DFT results

## zinc hexathiohypodiphosphate (C2/m)
r2SCAN+rVV10 results
theoretical density: 3.23 g/cm3
E_compound − E_competing phases: -3 meV/atom
E_coh per atom: 3.42 eV per atom
experimental value: density 3.24 g/cm³ (monoclinic, calculated from X-ray cell)

## Sr₃Sc₄Zn₁₀ (P6̄m2)
DFT (PBEsol) results
enthalpy of formation: -0.32 eV per atom

## BaSrScGaSnO3 (P4/nmm), (203) surface
r2SCAN meta-GGA results
vacuum work function: 2.49 eV

## Lu₂CdSe₄ (Imma)
DD-r2SCANH with spin-orbit coupling results
calculated E_gap: 2.06 eV

## barium trititanate (P2₁/m), hydrogen interstitial defect (Hᵢ)
the study of a defect (r2SCAN, against HSE06's band edges, with one trapped carrier's self-interaction removed) results
defect formation energy (DFE) with EF at the center of the band gap, under defect-favoring growth conditions: -0.25 eV

## RbBa₂Sr₂Ca₂H₅S₄ (Ccce)
an estimate of Ce³⁺'s light (r2SCAN+U ΔSCF and a learned potential's force constants, scaled to measurement) results
estimated photon energy of 5d → 4f emission from trivalent cerium: 1.69 eV

## monoclinic gallium monotelluride
an optimally tuned hybrid with spin-orbit coupling results
calculated E_gap: 1.61 eV
experimental value: band gap 1.66 eV (layered, 300 K)

## Ir₃OsSb₃Te₂S₃ (P2₁)
r2SCAN+rVV10 results
calculated E_gap: 0.91 eV

## Ni5Pt3 (P2/m)
r2SCAN meta-GGA results
largest atomic magnetic moment: 0.97 μ_B
saturation magnetic polarisation Js: 0.60 T
magnitude of the spin polarisation P at the Fermi energy: 50 %
energy of the lowest non-ferromagnetic order relative to the ferromagnetic state: 72 meV per magnetic atom

## Li₂SiTe₂Se (Cmc2₁)
r2SCAN meta-GGA results
enthalpy of formation: -0.73 eV per atom

## LaHf2N4 (Pnma), neutral N vacancy, N-rich
r2SCAN meta-GGA results
defect formation energy: -2.73 eV

## Hf2CuC (P63/mmc)
r2SCAN meta-GGA results
enthalpy of formation: -0.48 eV per atom

## BaY₆ThON₇ (P4/mmm)
r2SCAN+rVV10 results
enthalpy of formation: -2.01 eV per atom

## LaTi₃VN₅ (Pmmn), (001) surface plane
r2SCAN meta-GGA results
vacuum work function: 1.90 eV

## Fe₃Co₄Zn (I4₁/amd)
r2SCAN meta-GGA results
calculated E_gap: 0.00 eV

## Zr₄C₂O₃ (R3̄m), (0001) surface plane
r2SCAN meta-GGA results
vacuum work function: 4.54 eV

## CsPdGa4Ge2 (P4/mmm)
r2SCAN+rVV10 results
magnetization M: 0.00 μB/atom

## WMo₂C₃ (P6̄m2)
r2SCAN meta-GGA results
cell volume per atom: 10.4 A^3/atom

## Ho₃Pt₂ (P4/mbm), (001) surface plane
r2SCAN meta-GGA results
vacuum work function: 2.91 eV

## NaSrTeF (P4/nmm)
r2SCAN+rVV10 results
enthalpy of formation: -2.48 eV per atom

## CsTa₂WTeSe₃S₂ (Cm)
r2SCAN meta-GGA results
shear modulus G: 20 GPa
elastic modulus (E): 50 GPa

## Ca₃Pd₄Sn₁₃ (Pm3̄n)
r2SCAN meta-GGA results
theoretical density: 7.25 g/cm3
E_compound − E_competing phases: 41 meV/atom
E_coh per atom: 3.68 eV per atom
electronic DOS g(EF): 0.29 per eV per atom

## Li₂CdSiO₄ (Pmn2₁)
r2SCAN meta-GGA results
magnetization M: 0.00 μB/atom

## LaNiAl (P6̄2m), (101̄0) surface plane, spin polarization neglected
r2SCAN meta-GGA results
surface formation energy: 1.17 J m-2